Computed values

formula & symmetry & case & theory & result \\
\hline
CuGaBr$_4$ & - & 2D slab & DFT (PBEsol) & lattice constant a 3.722 Å; lattice constant b 6.433 Å; mean distance to the nearest neighbour 2.536 Å; height between the outermost atoms 3.005 Å; shortest distance from Br to its first shell of neighbours 2.467 Å; longest distance from Br to its first shell of neighbours 2.642 Å \\
Y$_3$Ir$_2$Ga$_2$Sb$_2$ & C2/m & - & DFT (PBEsol) & lattice constant a 10.58 Å; lattice constant b 4.482 Å; lattice constant c 8.909 Å; density 9.361 g/cm³; mean distance to the nearest neighbour 2.676 Å; β of the conventional cell 119.7 ° \\